## a-InGaZnO (In:Ga:Zn = 10:1:1), O atom (bonded to 4 In at 2.13 to 2.45 Å), defect-free, quenched sample 6
r2SCAN with semicore states results
remark: such values missed their lab check; a learned potential made the glass
¹⁷O quadrupolar coupling constant C_Q: 2.30 MHz

## amorphous InGaO_x (In/Ga = 2/1), O atom (bonded to 2 In and 2 Ga at 1.85 to 2.29 Å), defect-free, quenched sample 8
LAK on r2SCAN geometries results
remark: such values missed their lab check; a learned potential made the glass
¹⁷O quadrupolar coupling constant C_Q: -2.30 MHz

## amorphous InGaO_x (In/Ga = 1/2), O atom (bonded to 2 In and 1 Ga at 1.84 to 2.16 Å), defect-free, quenched sample 4
LAK on r2SCAN geometries results
remark: such values missed their lab check; a learned potential made the glass
¹⁷O quadrupolar coupling constant C_Q: 5.73 MHz

## amorphous InZnO_x (In/Zn = 5/1), O atom (bonded to 3 In at 2.00 to 2.21 Å), defect-free, quenched sample 5
LAK on r2SCAN geometries results
remark: such values missed their lab check; a learned potential made the glass
¹⁷O quadrupolar coupling constant C_Q: 4.05 MHz

## a-InGaZnO (In:Ga:Zn = 1:4:1), O atom (bonded to 1 In, 2 Ga and 1 Zn at 1.84 to 2.27 Å), defect-free, quenched sample 5
r2SCAN with semicore states results
remark: such values missed their lab check; a learned potential made the glass
¹⁷O quadrupolar coupling constant C_Q: -2.85 MHz

## amorphous In-Ga-Zn oxide (In:Ga:Zn = 2:3:1), O atom (neighbours Ga at 1.82 Å (which has 4 O), Ga at 1.82 Å (4 O), Zn at 2.15 Å (5 O); 2.85 Å from the defect) at interstitial H (charge -1; as H on metal; nearest metals In at 1.8 Å, In at 2.1 Å, Ga at 2.7 Å, Ga at 2.8 Å and In at 3.2 Å)
r2SCAN meta-GGA results
remark: such values missed their lab check; a learned potential made the glass; the structure isn't a minimum in HSE06; usually not the lowest form at this charge; includes a lasting rearrangement of the glass
¹⁷O quadrupolar coupling constant C_Q: 5.25 MHz
asymmetry ηQ of the quadrupole coupling tensor: 0.49

## amorphous Ga-Zn oxide (Ga:Zn = 1:1), O atom (bonded to 2 Ga and 2 Zn; 3.21 Å from the defect) at an O vacancy (charge +2; the missing O was bonded to 1 Ga and 2 Zn; nearest metals Ga at 2.3 Å, Zn at 2.4 Å, Zn at 2.9 Å, Ga at 2.9 Å and Ga at 3.1 Å)
HSE06 on r2SCAN geometries results
remark: such values missed their lab check; a learned potential made the glass
¹⁷O quadrupolar coupling constant C_Q: 3.49 MHz

## amorphous In-Zn oxide (In:Zn = 2:1), O atom (bonded to 4 In; 2.98 Å from the defect) at interstitial H (charge +1; as a hydroxyl; nearest metals In at 2.6 Å, In at 2.7 Å, In at 2.8 Å, In at 2.9 Å and In at 3.0 Å)
r2SCAN meta-GGA results
remark: such values missed their lab check; a learned potential made the glass
¹⁷O quadrupolar coupling constant C_Q: -1.27 MHz
asymmetry ηQ of the quadrupole coupling tensor: 0.43

## a-InGaZnO (In:Ga:Zn = 4:1:1), O atom (bonded to 2 In and 1 Ga at 1.89 to 2.24 Å), defect-free, quenched sample 5
LAK on r2SCAN geometries results
remark: such values missed their lab check; a learned potential made the glass
¹⁷O quadrupolar coupling constant C_Q: 4.43 MHz

## amorphous In-Zn oxide (In:Zn = 1:2), O atom (bonded to 1 In and 3 Zn; 2.92 Å from the defect) at interstitial H (charge +1; as a hydroxyl; nearest metals Zn at 2.3 Å, Zn at 2.4 Å, Zn at 2.5 Å, In at 2.6 Å and Zn at 2.7 Å)
LAK on r2SCAN geometries results
remark: such values missed their lab check; a learned potential made the glass; includes a lasting rearrangement of the glass
¹⁷O quadrupolar coupling constant C_Q: 2.71 MHz

## a-InGaZnO (In:Ga:Zn = 1:3:6), O atom (bonded to 1 In, 1 Ga and 1 Zn; to 1 In, 2 Ga and 1 Zn without the defect; 2.60 Å from the defect) at an O vacancy holding two H (charge +2; as one H on metal and a hydroxyl; the missing O was bonded to 1 Ga and 3 Zn; nearest metals Ga at 1.6 Å, Zn at 2.1 Å, Zn at 2.1 Å, Zn at 2.6 Å and In at 3.4 Å)
r2SCAN meta-GGA results
remark: such values missed their lab check; a learned potential made the glass
¹⁷O quadrupolar coupling constant C_Q: 2.86 MHz
asymmetry ηQ of the quadrupole coupling tensor: 0.67

## amorphous-phase In2O3, O atom (bonded to 4 In; 2.92 Å from the defect) at interstitial H (charge -1; as a hydroxyl; nearest metals In at 2.4 Å, In at 2.5 Å, In at 2.7 Å, In at 2.9 Å and In at 2.9 Å)
LAK on r2SCAN geometries results
remark: such values missed their lab check; a learned potential made the glass; it may ionize in a larger cell; metals trap two of the electrons, and in HSE06 such forms are almost never as stable as charge +1; includes a lasting rearrangement of the glass
¹⁷O quadrupolar coupling constant C_Q: -1.08 MHz